First-principles data

transition-state theory on RPBE with r²SCAN+rVV10's prefactor run on a single Ir adatom on Cu(100) (remark: the same calculation in r2SCAN+rVV10 missed its lab check on barriers; the prefactor is assumed, and may be tenfold off) finished: k_ex per path, adatom ↔ surface atom (T = 25 °C) = 290 s⁻¹, k_ex per path, adatom ↔ surface atom (T = 100 °C) = 30000 s⁻¹, k_ex per path, adatom ↔ surface atom (T = 250 °C) = 5.9e+06 s⁻¹, k_ex per path, adatom ↔ surface atom (T = 400 °C) = 1.1e+08 s⁻¹